First-principles data

An O vacancy (charge +1; the missing O was bonded to 2 In and 2 Zn; nearest metals In at 2.2 Å, Zn at 2.4 Å, In at 2.5 Å, Zn at 2.6 Å and Ga at 3.7 Å) in low-density amorphous structure of InGaZnO4 at 5.24 grams per cubic centimetre was studied in LAK on r2SCAN geometries (remark: not checked against measurements; a learned potential made the glass; this form is never the stable one in HSE06), where its standard deviation of the whole ESR pattern from In, Ga and H hyperfine splittings equals 295.2 mT, its standard deviation of the whole ESR pattern from In, Ga and H hyperfine splittings (without the nucleus that adds most) equals 177.4 mT and its participation ratio of the spin (as a share of a cell of about 170 atoms) equals 0.052.